First-principles data

- orthorhombic Co1 Sc1 Si1 in No. 62, (010) slab, thickness t = 3.9 Å: DFT-LDA density of states within about 0.2 eV of the Fermi energy 0.929 states/eV per atom
- cubic As1 In4 P3 in No. 215, neutral v_{As}, simulation box of 32 atoms: r²SCAN (remark: doubtful) total spin magnetic moment of the cell 0.333 μ_B, largest atomic spin magnetic moment 0.015 μ_B